| compound | symmetry | case | functional | remark | result |
|---|---|---|---|---|---|
| ordered In₀.₂₅Ga₀.₃₇₅Al₀.₃₇₅As | R3m, rhombohedral | - | AM05 | doubtful: it includes the strain energy of another functional's geometry | heat of formation -0.32 eV atom⁻¹ |
| ordered Mg₀.₂Cd₀.₄Zn₀.₄Se | R3m, rhombohedral | neutral Se vacancy (next to 1 Cd and 3 Mg), 40-atom supercell, referenced to the pure elements | LDA | doubtful: it includes the strain energy of another functional's geometry | energy of formation 3.45 eV |
| MnZnGa₄O₈ | F4̄3m, cubic | - | BLYP | - | highest spin magnetic moment among all atomic sites 4.460 Bohr magnetons |
| Hf2S3Te | Pm | sheet, 1 layer | HISS+SOC | - | computed band-gap energy 0.73 eV |
| CeIrAlH₂ | P6₃/mmc, hexagonal | F substituting for H, 1/12 substitution | HSE06 | doubtful: the cells may be in different spin or electronic states, so their differences needn't come from the stated change | N(E) within ~0.4 eV of EF 0.320 states/eV per atom; near-EF spin polarization 4.07 %; net spin magnetisation per cell 6.949 Bohr magnetons; highest spin magnetic moment among all atomic sites 0.970 Bohr magnetons |
| NbAu2 | P6/mmm | (11-20) surface, 6.9 Å film | HISS | doubtful: it includes the strain energy of another functional's geometry | E_surf 2.03 J/m2 |
| La₆Rh₁₀Pt₂Ga₃As₉ | P2, monoclinic | distant dopant pair | HSE06 | - | N(E) within ~0.4 eV of EF 0.508 states/eV per atom |
| Mn₂Ga₂Ge | P3̄m1, trigonal | neutral Ge self-interstitial, cell size N_atoms = 30 | HISS | - | N(E) within ~0.4 eV of EF 0.343 states/eV per atom; near-EF spin polarization -19.63 %; net spin magnetisation per cell 42.09 Bohr magnetons; highest spin magnetic moment among all atomic sites 4.022 Bohr magnetons |
| TiCr2Mn | F-43m | neutral Ti vacancy, 32-atom cell | PBEsol | - | mean outward displacement of first-shell atoms from the defect site -0.088 Å; maximum atomic displacement in the host lattice 0.136 Å |
| KInP | C2/m, monoclinic | neutral In vacancy, cell size N_atoms = 36 | DSH | - | computed width of the largest electronic gap close to EF 0.486 eV; highest spin magnetic moment among all atomic sites 0.179 Bohr magnetons |
| disilver trioxide (Ag₂O₃) | Fdd2, orthorhombic | (110) facet, d_slab = 16.2 Å | LDA | - | electron affinity χ 6.53 eV |
| Rb₂LiLuCl₆ | Fm3̄m, cubic | - | DD-r2SCANH | - | computed width of the largest electronic gap close to EF 8.693 eV; computed HOMO-LUMO gap 8.693 eV |
| InAsS₃ | - | P substituting for As in a sheet, 1/4 substitution | MACE-MPA-0 (machine-learned potential) | - | energy of substitution 0.28 eV |
| Co₂NiAl | I4̄m2, tetragonal | - | r²SCAN | - | N(E) within ~0.4 eV of EF 0.760 states/eV per atom; near-EF spin polarization -59.33 %; highest spin magnetic moment among all atomic sites 1.842 Bohr magnetons |
| LaCePt₈In₂ | P4̄m2, tetragonal | - | r²SCAN | - | theoretical density 15.28 g cm⁻³; average nearest-neighbor distance ⟨dNN⟩ 2.828 Å; average distance from Ce to its 16 nearest neighbors 3.194 Å; average distance from La to its 16 nearest neighbors 3.232 Å |
| cubic Laves phase ScAl₂ | - | neutral C interstitial, cell size N_atoms = 24 | PBEsol | - | N(E) within ~0.4 eV of EF 0.481 states/eV per atom |
| tungsten telluride (WTe₂) | - | sheet | LDA | - | electron affinity χ 3.89 eV |
| BaIrNiZn | R3m | (11-20) surface, 6.4 Å film | HSE06 | doubtful: it includes the strain energy of another functional's geometry | E_surf 0.97 J/m2 |
| Ca₅Ga₃ | Fmmm, orthorhombic | neutral Ca vacancy (site 1 of 3), 32-site supercell, μ_Ga at the Ga-rich limit | PBEsol | - | energy of formation 0.94 eV |
| PdPt₃Se₈ | R3̄, rhombohedral | - | r²SCAN | - | longitudinal acoustic velocity (polycrystalline average) 4.043 km/s; transverse sound velocity vt of the polycrystalline aggregate 1.790 km/s; Debye characteristic temperature from elastic data 222.4 K |
| KNaTeBr₆ | P312, trigonal | neutral Na self-interstitial, 27-atom supercell, referenced to the pure elements | PBEsol | - | energy of formation -1.57 eV |
| strontium orthosilicate (Sr₂SiO₄) | Fddd, orthorhombic | (010) facet, d_slab = 5.1 Å | HSE06 | - | computed minimum direct band gap 4.091 eV |
| MgPd3Cu2 | - | (10-10) film, about 7 Å thick ({211} on the underlying cubic axes) | PBEsol | - | vacuum work function 4.79 eV |
| protactinium diphosphide (PaP₂) | P4/nmm, tetragonal | W substituting for Pa, 1/8 substitution | r²SCAN | - | lattice constant a 3.812 Å; cell parameter along the c axis 7.824 Å; mean dopant-site bond length (CN = 9) 2.639 Å; per-atom volume change ΔV/V0 -3.143 % |
| SrTeF₆ (100) surface | C2/m, monoclinic | d_slab = 8.9 Å | mBEEF | doubtful: it includes the strain energy of another functional's geometry | E_surf 0.18 J/m2 |
| Y₂SbTe (110) surface | P4/mmm, tetragonal | d_slab = 18.3 Å | r2SCAN+SOC | doubtful: it includes the strain energy of another functional's geometry | E_surf 0.50 J/m2 |
| La2AsTe | R-3m | (11-20) surface, 11.0 Å film | optB88-vdW | - | N(E) within ~0.2 eV of EF 0.468 states/eV per atom |
| MoCu₃Se₄ | P4̄3m, cubic | neutral Se vacancy, cell size N_atoms = 32 | HSE03 | doubtful: the average over energy may be far from the value at the Fermi level itself, and can even change the other way | N(E) within ~0.4 eV of EF 0.486 states/eV per atom |
| RhAl3 | P63/mmc | - | PBEsol | without LO-TO splitting | highest Γ-point phonon frequency 388 cm⁻¹ |
| Pd5Ag2Au | Cmmm | - | r²SCAN | - | bulk modulus 158 GPa |
| VNbW₂O₁₀ | P4mm, tetragonal | - | r2SCAN+D3(BJ) | - | computed width of the largest electronic gap close to EF 1.910 eV; computed HOMO-LUMO gap 0.000 eV |
| Sr4Zn3SF13 | P-62m | middle pair | PBEsol | - | net spin magnetisation per cell 2 Bohr magnetons; highest spin magnetic moment among all atomic sites 0.534 Bohr magnetons |